## rhombohedral AlNZr₂(112̄0) surface (R3̄m, rhombohedral), t_film = 9.6 Å
r2SCAN results
density of states within about 0.2 eV of the Fermi level: 0.437 states/eV per atom

## RhSn2 (Fm-3m), (111) surface, 10.9 Å film
r²SCAN+SOC results
density of states within about 0.2 eV of the Fermi level: 0.577 states/eV per atom

## TiNbMo2 (Fm-3m), (110) surface, 6.7 Å film
PBEsol results
density of states within about 0.2 eV of the Fermi level: 1.159 states/eV per atom

## orthorhombic MoSiZr(100) surface (Pnma, orthorhombic), t_film = 13.9 Å
mBEEF results
density of states within about 0.2 eV of the Fermi level: 0.554 states/eV per atom